First-principles data

Calculations on monoclinic CsLiH2O2 (space group Pm) with PBE yield a volume per atom of 16 Å3/atom.
Calculations on a neutral Cd vacancy defect (v(Cd)) (next to 1 S and 3 Te) in trigonal Cd3S2Te (space group P3m1) (-3% biaxial strain in the (0001) plane of the ordered structure, 24-atom supercell) with LDA yield an average outward movement of the atoms coordinating the defect site of -0.369 Å and a maximum atomic displacement in the host lattice of 0.411 Å.